DFT results

compound & space group & case & method & remark & result \\
\hline
transition state in the aqueous cleavage of the Si-Si bond of SiH2(SiH3)-SiH3 (a cluster model of silicon) by water & - & 3 further explicit waters, in pure water, direct path with no adduct; at this point: Si-O forms, Si-Si breaks and 4 H transfers & B3LYP-D4/C-PCM & - & Si-Si bond distance (bond to the leaving group) 3.484 angstrom; magnitude of the imaginary wavenumber 575 cm-1; interatomic distance r(Si-O) for the developing bond 1.699 angstrom; ∠(incoming group···central atom–leaving group) 175 deg \\
YPd & Cmcm & (001) single crystal, in-plane transport perpendicular to [100], fully diffuse surface scattering (p = 0) & r²SCAN + a Boltzmann size-effect model & not checked against measurements; its bulk resistivity comes from a calculation that missed its lab check & ρ(295 K) of a square wire, w = h = 5 nm 87.4 μΩ cm; ρ(295 K) of a square wire, w = h = 10 nm 55.7 μΩ cm; ρ(295 K) of a square wire, w = h = 20 nm 40.1 μΩ cm \\
otherwise H-covered Si(001)-2×1 with unrebonded SB steps & - & reaction SiH2CH3* + H* → SiH2* + CH4(g) (elimination from an adsorbed fragment; the group's CH3 leaves with the other site's H) at two neighbouring atoms of a step's edge (Si-SiH2CH3 and Si-H), 4.73 nm² cell & r²SCAN+rVV10 & the path's product lies well above the lowest & ZPE correction to the reaction energy, with separated products as the final state -0.04 eV \\
reaction Rh(hfac)(CO)2* → Rh(hfac)(CO)* + CO* on Rh(211) & - & hfac: hexafluoroacetylacetonate & r²SCAN+rVV10//rev-vdW-DF2 & the same calculation in rev-vdW-DF2 missed its lab check; the slab's lower magnetic state isn't used & activation energy from the adsorbed reactant 0.02 eV; E$_a$,app (from the gas-phase reactant) -4.64 eV \\
clean Si0.75Ge0.25(001)-2×1, strained to the lattice of Si (−1.0%) & - & reaction BH3(g) → BH2* + H* (dissociative adsorption) at the two atoms of one dimer (bare Si and bare Si), 2.36 nm² cell & RPBE//r²SCAN+rVV10 & r2SCAN+rVV10 missed its lab check on barriers; one random arrangement of the alloy & activation barrier relative to the adsorbed state 0.09 eV; ΔE‡ measured from the infinitely separated reactants -1.51 eV; reverse barrier 0.04 eV \\
amorphous indium zinc oxide with an atomic In:Zn ratio of 1:1 & - & O atom (bonded to 3 In and 1 Zn; 3.72 Å from the defect) at interstitial H (charge +1; as a hydroxyl; nearest metals Zn at 2.5 Å, In at 2.6 Å, In at 2.6 Å, Zn at 2.6 Å and Zn at 2.9 Å) & r²SCAN & not checked against measurements; a learned potential made the glass; includes a lasting rearrangement of the glass; without the cell's charged background, about 0.2 eV higher per unit of positive charge; with the core hole its sign may differ & O 1s binding energy shift in the initial-state approximation, relative to the O mean in the pristine film 0.20 eV; O 1s binding energy shift in the initial-state approximation, relative to the same atom without the defect 0.05 eV \\
gas-phase dissociation ZrCp2Me2 → ZrCp2Me + CH3 & - & - & r²SCAN-D4//ωB97X-D3(BJ) & not checked against measurements & BDE at 0 K 2.42 eV \\
amorphous Al$_2$O$_3$ surface with OH at an areal density of 7.2 nm⁻² & - & N atom (bonded to N and C, and to Al of the surface) of intact adsorbed benzotriazole, coverage 0.90 × 10¹⁴ cm⁻² & r²SCAN ΔSCF on r²SCAN+rVV10 geometries & its lab check passed, but had no case like this; one small patch, and a learned potential made the glass; the surface is metastable, as it has a lower form & binding energy E$_b$ of the nitrogen 1s level with respect to the vacuum level of the surface without adsorbates (calibrated to one measured line) 405.46 eV \\